Computed values

B11 TiAg in P4/nmm, Fe substituting for Ag, 1 in 16; PBEsol; average DOS within approximately ±0.4 eV of the Fermi level: 0.633 states/eV per atom; DOS spin polarization near EF: -4.18 %; net μ_spin per cell: 1.193 Bohr magnetons; highest spin moment of any atom: 1.157 Bohr magnetons
Sc3PtNi2 in P4/mmm, tetragonal, lutetium-for-scandium substitution (Lu_Sc) (8-fold site), 1 in 12; AM05; average DOS within approximately ±0.4 eV of the Fermi level: 0.671 states/eV per atom
La2YPt2 in P4/mbm, neutral O interstitial, 30-atom cell; v2-sregTM; average DOS within approximately ±0.4 eV of the Fermi level: 0.908 states/eV per atom
Ag2Cu in C2/m, Cd substituting for Ag (site 3 of 3), 1 in 24; r2SCAN; average DOS within approximately ±0.4 eV of the Fermi level: 0.272 states/eV per atom